Simulation summary

CaTeO3 (P21) was studied in r²SCAN, where its bulk modulus equals 29 GPa.

Within r²SCAN, CdCu2SiTeS3 (Cm) is found to have an electronic permittivity by r2SCAN of 7.75.

Pt5Zn6 (Immm) was studied in r²SCAN, where its net magnetic moment equals 0.00 μB/atom.

AgGe2Si21O48 (P1) was studied in HSE, where its calculated band gap equals 2.15 eV.